{"compound": "trirutile MgBi2O6", "system": "niobium on the magnesium site, 1 in 4", "method": "SCAN+rVV10", "remark": "doubtful", "total spin magnetic moment of the cell [μB]": 0.044, "maximum local spin moment [μB]": 0.006}